Crystal & Space group & System & Functional & Remark & Highest phonon wavenumber at q = 0 (without LO–TO splitting) [cm-1] \\
\hline
Heusler MnNi$_2$Ge & - & - & DFT (PBEsol) & without LO-TO splitting & 248 \\
ordered In$_2$S$_{1.5}$Se$_{1.5}$ & P2/m & - & PBE+D3(BJ) & without LO-TO splitting & 274 \\
ZrNbN$_2$ & P4/mmm & - & r2SCAN meta-GGA & without LO-TO splitting & 518 \\
TiTaRu$_2$ & P4/mmm & -1% uniaxial strain along [001] & DFT (PBE) & without LO-TO splitting & 258 \\